{"formula": "MnP-type NiSi with Mg substituted on Ni sites at the (011) twin boundary", "case": "on the most open Ni site of the GB, 1 solute/0.66 nm²", "xc": "r²SCAN", "remark": "not checked against measurements", "bulk-to-segregation-site energy difference for the solute, substitutional in bulk NiSi as reference (negative = exothermic segregation) [eV]": -0.84}